Computed values

crystal & system & theory & remark & base-10 logarithm of the per-site rate (s⁻¹, per free site) of barrier crossing from the gas at 1 Torr and 400 °C & lg(k/s⁻¹), adsorbed state → TS, at 100 °C & lg(k/s⁻¹), adsorbed state → TS, at 200 °C & lg(k/s⁻¹), adsorbed state → TS, at 300 °C & lg(k/s⁻¹), adsorbed state → TS, at 400 °C \\
\hline
OH-covered bixbyite In2O3(111), bridging OH site density 3.4 per nm² & reaction O-H* + InMe2Cl → O-InMeCl* + CH4 (first ligand exchange), 1.78 nm² supercell & transition-state theory on rev-vdW-DF2//r²SCAN+rVV10 & r2SCAN+rVV10 missed its lab check on barriers; a higher saddle may lie on the way & 4.5 & -0.4 & 2.7 & 4.8 & 6.2 \\